crystal  system  theory  remark  molecular adsorption energy, E(surface + molecule) − E(surface) − E(molecule) [eV]
HfO2 (amorphous, 6.7 surface F per nm²)  bis(cyclopentadienyl)ruthenium adsorbed, lateral cell area: 1.19 nm²  HSE06-D3(BJ)//r2SCAN+rVV10  not checked against measurements; one patch of a glass that a learned potential made; the slab has a lower form  -1.30